Calculated properties

PrThAsTe [R3m] / r2SCAN+rVV10 (remark: 4f levels left out) / calculated E_gap: 0.00 eV